DFT results

According to transition-state theory on rev-vdW-DF2//r2SCAN+rVV10, tetrakis(dimethylamido)hafnium adsorbed on a full inhibitor layer of butanethiol (bound by BuSH → C4H9S* + ½ H2; 5.0 per nm²) on (2×1) oxygen-covered Mo(110) surface (½ ML in threefold sites) (10 Pa gas pressure, 1.82 nm² cell) (remark: not checked against measurements; with estimated vibrations) has a log10(equilibrium coverage) of the molecularly adsorbed species at 250 °C, as a fraction of sites and with reactions neglected of -10.3.
According to transition-state theory on r2SCAN+rVV10, tris(methylcyclopentadienyl)yttrium adsorbed on a full inhibitor layer of butanethiol (bound by BuSH + OH* → C4H9S* + H2O; 3.3 per nm²), less one molecule per cell, on a-HfO2 with a surface OH coverage of 6.7 per nm² (10 Pa gas pressure, 1.19 nm² cell) (remark: not checked against measurements; one patch of a glass that a learned potential made; with estimated vibrations) has a log10(equilibrium coverage) of the molecularly adsorbed species at 250 °C, as a fraction of sites and with reactions neglected of -2.1.
According to transition-state theory on optB88-vdW//r2SCAN+rVV10, H2O adsorbed on a full inhibitor layer of isopropanol (bound by iPrOH → C3H7O* + ½ H2; 4.0 per nm²) on bare W(110) (1.48 nm² cell, gas at 10 Pa) (remark: r2SCAN+rVV10 missed its lab check on layers' densities and losses; includes a rearrangement of the surface) has a log10(equilibrium coverage) of the molecularly adsorbed species at 250 °C, as a fraction of sites and with reactions neglected of -8.0.
At the transition-state theory on HSE06-D3(BJ)//r2SCAN+rVV10 level, bis(ethylbenzene)molybdenum adsorbed on α-cristobalite SiO2(101) with 4.9 single silanols per nm² (1.63 nm² cell, gas at 10 Pa) (remark: not checked against measurements) shows a log10(equilibrium coverage) of the molecularly adsorbed species at 250 °C, as a fraction of sites and with reactions neglected of -4.3.
According to transition-state theory on optB88-vdW//r2SCAN+rVV10, MoF6 adsorbed on TiN(111) with NH adsorbed at full coverage in the would-be N positions of the next layer (10 Pa gas pressure, 0.93 nm² cell) (remark: not checked against measurements; crowded by its periodic images; the adsorbed molecule is an ion) has a log10(equilibrium coverage) of the molecularly adsorbed species at 250 °C, as a fraction of sites and with reactions neglected of 0.0.
According to transition-state theory on r2SCAN+rVV10, Si2Cl6 adsorbed on a full inhibitor layer of aniline (bound by aniline → C6H6N* + ½ H2; 5.4 per nm²) on clean Cu(111) surface (10 Pa gas pressure, 1.48 nm² cell) (remark: not checked against measurements; with estimated vibrations) has a log10(equilibrium coverage) of the molecularly adsorbed species at 400 °C, as a fraction of sites and with reactions neglected of -11.3.
At the transition-state theory on optB88-vdW//r2SCAN+rVV10 level, HfCl4 adsorbed on a full inhibitor layer of (dimethylamino)trimethylsilane (bound by SiMe3(NMe2) → SiC5H14N* + ½ H2; 2.2 per nm²) on clean Ru(10-10) surface (10 Pa gas pressure, 0.92 nm² cell) (remark: not checked against measurements; it binds more strongly between the inhibitors; its electronic state is in doubt; r2SCAN+rVV10's magnetism here may be an artefact; with estimated vibrations) shows a log10(equilibrium coverage) of the molecularly adsorbed species at 250 °C, as a fraction of sites and with reactions neglected of -5.5.